With DFT-r2SCAN, we obtain for LuBi3O6 in R-3 a magnetic moment per atom of 0.0 μB/atom.
Calculations on ordered Mg<sub>0.25</sub>Zn<sub>0.75</sub>Te in I-42m, #121 (temperature: 900, bands: hse06, doping: 19) with Boltzmann transport at a constant relaxation time (r2SCAN's bands fitted to HSE06's, with spin-orbit coupling) yield a S (p = 10¹⁹ cm⁻³, T = 900 K, constant τ) of 432 μV K⁻¹, a transport effective mass at a hole density of 10¹⁹ cm⁻³ and 900 K of 0.64 mₑ, a N<sub>v</sub>*K* (p-type, 10¹⁹ cm⁻³, 900 K) of 1.8, a p-type PF_max (900 K, τ = 10 fs) of 33.5 μW/(cm K²), a peak thermoelectric power factor (PF) for holes along the most favourable axis at 900 K with a constant relaxation time of 10 fs of 33.5 μW/(cm K²) and a best-to-worst-axis S²σ ratio at 900 K, at the hole concentration that maximizes the best-axis S²σ of 1.0.